Formula & Theory & Remark & Thermochemical onset at 0 K [eV] \\
\hline
gas-phase dissociative ionization e⁻ + MoMeF4 → MoMeF3⁺ + F + 2 e⁻ & r2SCAN-D4//ωB97X-D3(BJ) & not checked against measurements & 12.90 \\
electron-induced dipolar dissociation of gaseous WCl$_{3}$Br into Br⁻ and WCl$_{3}$⁺ & PBE0-D3(BJ)//ωB97X-D3(BJ) & not checked against measurements; a ground state's spin is unsure & 8.21 \\
gas-phase ion-pair formation e⁻ + SiCl2(OSiMe3) → SiCl2⁻ + OSiMe3⁺ (rearranged) + e⁻ & B2GP-PLYP-D3(BJ)//ωB97X-D3(BJ) & not checked against measurements & 8.75 \\
the gas-phase dissociative ionization e⁻ + Fe(NO)2 → Fe(NO)⁺ + NO + 2 e⁻ & CCSD(T)//ωB97X-D3(BJ) & not checked against measurements & 9.28 \\